Simulation summary

- ordered Cd$_{0.25}$Hg$_{0.75}$Se [#121]: SCAN+rVV10 computed gap between filled and empty levels 0.000 eV
- copper zinc chloride (Cu$_{2}$ZnCl$_{4}$) [#121], (101) facet, thickness t = 9.5 Å: GGA-PBEsol surface energy 0.10 J/m2
- TaCo$_{4}$Ga$_{3}$ intermetallic [#139], (100) facet, thickness t = 4.1 Å: PBEsol+SOC (remark: doubtful: it includes the strain energy of another functional's geometry) surface energy 1.99 J/m2
- NaZr2AsTe2 [R-3m]: HISS+SOC computed band gap 0.00 eV
- AuGeP$_{2}$(110) surface [#122], thickness t = 3.9 Å: r2SCAN meta-GGA density of states within about 0.2 eV of the Fermi level 0.666 states/eV per atom
- orthorhombic NiGe(001) surface, thickness t = 11.5 Å: PET-OMAD-S (machine-learned potential) surface energy 1.48 J/m2
- TiPdSi [P-62m]: MS-B86bl density of states within about 0.2 eV of the Fermi level 0.524 states/eV per atom
- V$_{4}$NiGa intermetallic [#65], (010) facet, thickness t = 12.4 Å: r2SCAN meta-GGA density of states within about 0.2 eV of the Fermi level 1.057 states/eV per atom
- cesium mercury phosphide (Cs$_{4}$HgP$_{2}$) [#166], neutral mercury antisite on the phosphorus site, 28-atom supercell, elemental reference states: PET-OMat-S (machine-learned potential) formation energy 1.16 eV
- Ti [P6/mmm], Sc substituting for Ti (14-fold site), 1 in 36: GGA-PBEsol substitution energy 0.22 eV
- ilmenite-type LiNbO3 [R-3], Co substituting for Li, 12.5% Co: r2SCAN meta-GGA net spin moment of the cell 2 μB, largest spin moment on one atom 2.060 μB
- CoPS(010) surface [#14], thickness t = 8.0 Å: SG4 (remark: doubtful: it includes the strain energy of another functional's geometry) surface energy 1.66 J/m2
- zinc indium aluminum telluride (ZnInAlTe$_{4}$) [#82], zirconium-for-indium substitution, site fraction 1/5: PBEsol+SOC net spin moment of the cell 0.922 μB, largest spin moment on one atom 0.508 μB, largest orbital moment on one atom, in size 0.012 μB
- scandium telluride (ScTe) [#129], (110) facet, thickness t = 5.6 Å: r2SCAN meta-GGA mean distance to the nearest neighbour 2.891 Å, distance between the film's outermost nuclei 3.592 Å, shortest distance between two atoms 2.891 Å
- Mg$_{5}$Pd$_{4}$Ni intermetallic [#123], (101) facet, thickness t = 11.8 Å: BEEF-vdW (remark: doubtful) density of states within about 0.2 eV of the Fermi level 0.426 states/eV per atom
- BaPdIn intermetallic [#12], (001) facet, thickness t = 5.7 Å: PET-OMat-S (machine-learned potential) surface energy 0.30 J/m2
- TiCaGe$_{2}$O$_{7}$ [#5], nitrogen-for-oxygen substitution (site 2 of 4), site fraction 1/21: r2SCAN meta-GGA net spin moment of the cell 1 μB, largest spin moment on one atom 0.659 μB
- Ta$_{6}$Mo intermetallic, (10-11)-cut slab, ~8 Å thick ({653} of the parent cubic lattice), outermost Ta replaced by V: HSE12s net magnetic moment 0.25 μB/atom
- Cd₃SSeTe [Cc]: r2SCAN meta-GGA computed widest gap near the Fermi level 1.137 eV, computed gap between filled and empty levels 1.137 eV
- barium yttrium copper selenide (BaYCuSe$_{3}$) [#63], strontium-for-barium substitution, site fraction 1/6: r2SCAN meta-GGA lattice constant a 4.156 Å, lattice constant b 13.95 Å, lattice constant c 10.65 Å, mean distance from the doped site to its 6 nearest neighbours 3.242 Å, change in volume per atom -0.877 %
- Y$_{4}$SiAs$_{2}$Se(100) surface [#119], thickness t = 5.7 Å: r2SCAN meta-GGA density of states within about 0.2 eV of the Fermi level 0.070 states/eV per atom
- Hf$_{2}$PdNi$_{3}$Al$_{2}$ intermetallic [#115], manganese-for-nickel substitution (site 2 of 3), site fraction 1/12: GGA-PBEsol density of states within about 0.4 eV of the Fermi level 0.646 states/eV per atom
- BaZnSe2 [P42/m]: GGA-PBEsol hole mass (harmonic mean over directions) 0.638 m_e, shear modulus (Hill average) 12.88 GPa, Young's modulus (Hill average) 33.26 GPa, elastic constant C11 39.61 GPa, elastic constant C12 12.86 GPa
- MoPt$_{3}$Pd$_{3}$ intermetallic [#176], (0001) facet, thickness t = 11.2 Å: optB88-vdW density of states within about 0.2 eV of the Fermi level 0.874 states/eV per atom
- Nb$_{2}$PtAl$_{3}$ intermetallic [#194]: PET-MAD-S 1.6 (machine-learned potential) formation energy -0.78 eV/atom
- V$_{4}$Pd$_{5}$ intermetallic, (001)-cut slab, t ≈ 7 Å, outermost Pd atoms replaced with Ni: r2SCAN meta-GGA (remark: doubtful: the cells may be in different spin or electronic states, so their differences needn't come from the stated change) density of states within about 0.2 eV of the Fermi level 0.894 states/eV per atom
- Sn2SO3 [R-3m]: GGA-PBEsol hole mass (harmonic mean over directions) 1.642 m_e, shear modulus (Hill average) 45.79 GPa, Young's modulus (Hill average) 114.8 GPa, highest zone-centre vibration of the computed cell 538.5 cm⁻¹, energy of mixing from SnS2 and SnO2 in the Fd-3m structure -8.134 meV/atom, Poisson's ratio (Hill average) 0.254
- BaBS3 [P1], La substituting for Ba (10-fold site), 1 in 6: AM05 computed widest gap near the Fermi level 1.570 eV, computed gap between filled and empty levels 0.000 eV
- TaZr$_{3}$C$_{2}$N$_{2}$(11-20) surface [#166], thickness t = 4.8 Å: HSE06 hybrid DFT (remark: doubtful: it includes the strain energy of another functional's geometry) surface energy 3.37 J/m2
- La$_{5}$Al$_{2}$Sn intermetallic [#140], neutral aluminum antisite on the tin site, 32-atom supercell, elemental reference states: r2SCAN meta-GGA formation energy 1.52 eV
- barium zirconium phosphide (BaZrP$_{2}$) [#166]: PET-OMAD-S (machine-learned potential) (remark: without LO-TO splitting) highest zone-center phonon frequency 301 cm-1
- Pd$_{8}$AuIn$_{2}$ intermetallic [#12], (100) facet, thickness t = 13.4 Å: SG4 work function 4.35 eV